DFT results

| compound | system | method | remark | result |
|---|---|---|---|---|
| free-standing wurtzite (P6_3mc) AlN(11-20) slab with 10 cation layers | 27 Å² surface cell, 1 HCl added to each of the top and bottom faces | r²SCAN+rVV10 | not checked against measurements | CN_eff (cation layer 1 from the surface, two-face average) 3.4; CN_eff (cation layer 2 from the surface, two-face average) 4.0; CN_eff (cation layer 3 from the surface, two-face average) 4.0; CN_eff (cation layer 4 from the surface, two-face average) 4.0; CN_eff (cation layer 5 from the surface, two-face average) 4.0 |
| SiFN(CH3)2_ads → SiN(CH3)2_ads + F_ads on silicon-terminated NbSi2(10-12) | - | r²SCAN+rVV10//rev-vdW-DF2 | the same calculation in rev-vdW-DF2 missed its lab check | forward activation barrier from the adsorbed reactant 1.07 eV |